Computed values

We ran TM on hexagonal CsRbLa₂O₄ in P6̄m2 (biaxially strained by +1.5% in the (0001) plane) and found that its calculated E_g is 3.01 eV.
When tetragonal Pd₂Ni in I4/mmm is calculated with r2SCAN (remark: without LO-TO splitting), the maximum zone-center phonon frequency (no LO-TO splitting) is 237 cm-1.
When monoclinic antimony trioxide in P2₁/c (biaxially strained by -1.2% in the (010) plane) is calculated with rVV10, the lowest q = 0 optical phonon frequency ν_opt (minus sign if imaginary) is 33.09 cm-1.
When rhombohedral Be₂Cd₂HgS₅ in R3m is calculated with PBEsol, the Debye temperature (elastic) is 260.9 K.